Calculated properties

RPBE on r2SCAN geometries run on WSi2 [I4/mmm], Ti on Si's site (remark: not checked against measurements; may not be converged with the cell's size) finished: dissolution energy of Ti with elemental bulk Ti and Si as reference states = 0.91 eV
HSE06 on r2SCAN geometries run on amorphous indium gallium zinc oxide with an atomic ratio of In:Ga:Zn = 1:1:2, Zn atom (bonded to 4 O; to 5 O without the defect; 3.38 Å from the defect) at interstitial H (charge -1; as H on metal; nearest metals Zn at 1.7 Å, In at 1.9 Å, Ga at 2.9 Å, Zn at 3.4 Å and Zn at 3.5 Å) (remark: such values missed their lab check; a learned potential made the glass; usually not the lowest form at this charge) finished: ⁶⁷Zn NMR quadrupolar coupling parameter C_Q = -22.9 MHz
r2SCAN+rVV10 run on polar orthorhombic ZrO2 whose cation sites are 6.25% La and 3.12% Ti, with 1.56% of the O sites vacant to compensate, stress-free, one quasi-random Zr29La2TiO63 cell, uniform polarization reversal through the tetragonal structure (remark: this method missed its lab check; real films switch at far lower fields) finished: intrinsic coercive field from max. dE/dP along the path, forward switching = 8.8 MV/cm, E_c,int from the path's maximum slope, backward direction = 7.2 MV/cm
HSE run on alpha-Al2O3 [R-3c], Re on Al's site finished: d_NN(Re–O) at q = +1 = 1.97 angstrom, magnitude of the Re displacement from its lattice site for defect charge +1 = 0.04 angstrom, d_NN(Re–O) at q = 0 = 2.00 angstrom, magnitude of the Re displacement from its lattice site for defect charge 0 = 0.04 angstrom, d_NN(Re–O) at q = -1 = 2.07 angstrom, magnitude of the Re displacement from its lattice site for defect charge -1 = 0.10 angstrom
CCSD(T)-corrected RPA+rSE//r2SCAN+rVV10 run on GaMe3 adsorbed on Si(100)-(2×1), with one H on each dimer atom, coverage 0.85 per nm², intact (remark: not checked against measurements; at best metastable, as a reacted form is lower in r2SCAN+rVV10) finished: energy of adsorption, negative when adsorption is favorable = -0.45 eV
DD-PBE0 on HSE06 geometries run on alpha-quartz SiO2 [P3221], interstitial N, charge 0, spin 1/2, about C1 symmetry, nucleus: Si with 3 O at 1.60 to 1.61 Å and 1 N at 1.74 Å, 2.41 Å from the atom with the most spin (remark: the isotropic part lacks core polarization) finished: ²⁹Si Fermi contact term = 18.4 MHz, ²⁹Si anisotropic hyperfine parameter b (with A∥ = a + 2b) = 0.92 MHz
GGA-PBEsol run on indium(III) phosphide (InP) [F-43m, No. 216], in compression along [111], other stresses relaxed finished: true compressive stress at 22% compression = 15.2 GPa, true compressive stress at 23% compression = 15.2 GPa, true compressive stress at 24% compression = 13.8 GPa
ωB97M-V/C-PCM//B3LYP-D4 with no outer waters and a literature proton hydration energy run on loss of H⁺ from the monoanion C6H8NO6⁻ to form the dianion C6H7NO6²⁻ in water, ligand, in any protonation state: nitrilotriacetate (remark: the same calculation in ωB97M-V/SMD missed its lab check) finished: pKa value at 25 °C = 4.0
rev-vdW-DF2//r2SCAN+rVV10 run on bare (111) face of platinum, reaction Mo(PhEt)2 → C16H19Mo* + H* (by C-H scission; Mo(PhEt)2 = bis(ethylbenzene)molybdenum), 1.07 nm² cell (remark: r2SCAN+rVV10 missed its lab check on barriers; a structure isn't fully relaxed; crowded by its periodic images; its electronic state is in doubt) finished: apparent barrier (transition state vs. separated reactants) = -1.79 eV
r²SCAN run on beta-silicon nitride, C interstitial, in its lowest form at each charge (remark: not checked against measurements) finished: relaxation volume for q = -2, E_F at the VBM = 8.0 Å^3, relaxation volume in charge state -2 with the Fermi level at the conduction band minimum = 3.4 Å^3, rate of change of the formation energy with equibiaxial tensile strain in (001), charge -2, Fermi level at the top of the valence band = -102 meV/%, lowest slope of formation energy vs. tensile strain among defect orientations, uniaxial stress along [100], charge -2, Fermi level at the valence band maximum = -179 meV/%, max ∂E_form/∂ε for [100] uniaxial stress, tension positive, maximum taken over orientations, charge state q = -2, ε_F = VBM = 83 meV/%
scalar-relativistic r2SCAN run on single gas-phase pair of neutral B and Al atoms, lowest electronic state found finished: excitation energy from the lowest to the next electron configuration found at 1.3 Å = 0.12 eV, excitation energy from the lowest to the next electron configuration found at 1.4 Å = 0.56 eV, excitation energy from the lowest to the next electron configuration found at 1.5 Å = 0.52 eV, excitation energy from the lowest to the next electron configuration found at 1.6 Å = 0.53 eV, excitation energy from the lowest to the next electron configuration found at 1.8 Å = 0.64 eV
PBEsol ΔSCF on r2SCAN+rVV10 geometries run on bare Rh(111), O atom (bonded to 3 Rh of the surface) of reacted RuO4 (split into O3Ru (on Rh) and O (on Rh)), coverage 1.01 per nm² (remark: its lab check passed, but had no case like this; other products may be lower) finished: BE(O 1s) relative to the Fermi edge with single-line experimental calibration = 530.21 eV
optB88-vdW//rev-vdW-DF2 run on atomic Cl adsorbed on Si-terminated MnP-type RhSi(011) (axes b < a < c) (remark: the same calculation in rev-vdW-DF2 missed its lab check) finished: E_ad (negative = bound) = -3.63 eV, formation energy referenced to gas-phase HCl and H2 = -1.43 eV
one-shot HSE06 on r2SCAN+rVV10 orbitals and geometries run on slab model of the orthorhombic Pca21 HfO2 (110) surface (free-standing, 5 cation layers), polar axis c, bare (remark: this method missed its lab check; the k-mesh can miss a band edge) finished: bulk-based ionization potential (IP) of the surface with higher E_vac = 7.10 eV, IE from the bulk valence band edge (lower-E_vac face) = 7.00 eV
one-shot HSE06 on r2SCAN+rVV10 orbitals and geometries run on slab model of the orthorhombic Pbcn Hf0.5Zr0.5O2 (101) surface (free-standing, 12 cation layers), indexed on a 4.9 × 5.7 × 5.2 Å cell, Hf and Zr in alternate planes, bare (remark: not checked against measurements; the k-mesh can miss a band edge) finished: electron affinity χ referenced to the bulk CBM on the side with the higher vacuum level = 1.74 eV, electron affinity (EA) based on the bulk conduction band edge, on the side where the vacuum level is lower = 1.67 eV
r²SCAN run on RuTi [Pm-3m, No. 221], migration of the H interstitial, at the highest saddle for diffusion in three dimensions, H next to 1 Ru and 2 Ti finished: q_Bader(H) = -0.46 e, H Bader volume = 3.5 Å^3